Calculations on Hf3Ti2In3(10-10) surface [P63/mcm] (14.2 Å film) with r²SCAN yield a vacuum work function of 4.61 eV. With MS0, we obtain for Sc2SiSe [Cmcm] (remark: doubtful: it includes the strain energy of another functional's geometry) an E_form of -1.23 eV per atom. Calculations on RhCu8 [I4/mmm] with r2SCAN+D3(BJ)-ATM yield a computed band gap of 0.00 eV. Calculations on Ge3SiC(010) surface [Cm] (7.3 Å film) with HSE yield a valence band maximum below the vacuum level of 5.03 eV. With HISS, we obtain for a 2D slab of YSiTe3 [P-31m] (2 layers) a valence band maximum below the vacuum level of 6.45 eV. Calculations on AgPbSeF(100) surface [P4/nmm] (6.1 Å film) with HSE yield a γ_surf of 0.44 J/m^2. Calculations on a neutral Sc-on-Y antisite in Y2Sc3InN6 [P2/m] (24-atom cell, from the pure elements) with GGA-PBEsol yield a formation energy of -0.48 eV. Calculations on MgTiAu4(110) surface [P4/mmm] (9.6 Å film) with r²SCAN yield an electronic DOS in a window of about ±0.2 eV centered on the Fermi energy of 0.751 states/eV per atom. Calculations on EuZnSbF(100) surface [P4/nmm] (8.5 Å film) with HSE12 (remark: doubtful: this k-mesh is coarse for a metal) yield a valence band maximum below the vacuum level of 3.53 eV. With r²SCAN, we obtain for a neutral B vacancy in SrIr2B2 [Fddd] (30-atom cell) an electronic DOS in a window of about ±0.4 eV centered on the Fermi energy of 0.232 states/eV per atom. Calculations on Ga2Al3P3Sb2(010) surface [Imm2] (10.1 Å film) with HSE yield a γ_surf of 0.81 J/m^2. With GGA-PBEsol, we obtain for a neutral Mn vacancy in a sheet of Mg2MnI6 (36-atom cell, from the pure elements) a formation energy of 2.15 eV.